First-principles data

crystal & symmetry & case & theory & remark & result \\
\hline
LaPt4CuGa2 & R-3m & (11-20) surface, 4.2 Å film & r2SCAN & - & specific surface energy 1.34 J/m^2 \\
SnHfMn$_{2}$O$_{6}$ & R3 & In incorporated on the Mn sublattice (6-fold site), 1 in 8 & PBEsol & doubtful: the moment doesn't fit the electron count, so bands are partly filled on this k-mesh & calculated largest gap near E$_{F}$ 0.637 eV; calculated highest occupied to lowest unoccupied eigenvalue gap 0.000 eV \\
MgTi2Nb & P4/mmm & Zr substituting for Ti, 1 in 16 & r2SCAN+SOC & - & density of states within about 0.4 eV of the Fermi energy 1.231 states/eV per atom \\
NiIr$_{3}$Si$_{2}$ & P-4m2 & neutral Ir-on-Si antisite defect, 24-atom cell & LDA & - & density of states within about 0.4 eV of the Fermi energy 0.673 states/eV per atom \\
MgAgCu2 & - & (100) film, about 10 Å thick ({110} on the underlying tetragonal axes) & HSE06 & - & density of states within about 0.2 eV of the Fermi energy 0.355 states/eV per atom \\
W$_{2}$O$_{3}$I$_{4}$ & P-1 & Se incorporated on the I sublattice (site 3 of 3), 1 in 16 & optPBE-vdW & doubtful: the moment doesn't fit the electron count, so bands are partly filled on this k-mesh & total spin moment m$_{s}$ of the cell 0.888 μB; largest on-site spin moment 0.172 μB \\
Zn$_{3}$Cd$_{3}$SeTe$_{5}$ & P1 & Ag incorporated on the Cd sublattice (site 2 of 3), 1 in 6 & PET-OMAD-S (machine-learned potential) & - & substitution energy E$_{sub}$ 1.01 eV \\
Pd$_{3}$Se$_{4}$ & C2/m & - & PBEsol & - & lowest zone-center optical phonon frequency (negative if imaginary) 73.76 cm^-1 \\
GaRu$_{2}$V & Fm-3m & neutral Ga-on-vanadium antisite defect, 32-atom cell, from the pure elements & r2SCAN+SOC & - & formation energy E$_{f}$ 0.84 eV \\
Gd$_{2}$Zr$_{2}$O$_{7}$ (gadolinium zirconate) & Fd-3m & - & optPBE-vdW & - & largest on-site spin moment 6.761 μB \\
MgCa$_{3}$N & Pm-3m & Fe incorporated on the Mg sublattice, 1 in 8 & r2SCAN+rVV10 & doubtful: the cells may be in different spin or electronic states, so their differences needn't come from the stated change & substitution energy E$_{sub}$ 1.33 eV \\
SnZn$_{2}$AuSr(100) surface & I4mm & 4.4 Å film & HSE06 & - & vacuum work function 3.22 eV \\
Nb$_{3}$HfCN$_{2}$ & C2 & vanadium incorporated on the Nb sublattice (site 3 of 3), 1 in 15 & HSE06 & - & substitution energy E$_{sub}$ 0.51 eV \\
Cd$_{2}$MgS$_{2}$Te & P3m1 & neutral interstitial O, 24-atom cell, from the pure elements & SevenNet-l3i5 (machine-learned potential) & - & formation energy E$_{f}$ -0.69 eV \\
SnPb$_{2}$STe$_{2}$ & P-3m1 & - & SevenNet-l3i5 (machine-learned potential) & - & lowest zone-center optical phonon frequency (negative if imaginary) 24.94 cm^-1 \\
HfZr2TaSe8 & C2/m & neutral Se vacancy (site 1 of 4), 24-atom cell & BEEF-vdW & - & density of states within about 0.4 eV of the Fermi energy 0.353 states/eV per atom \\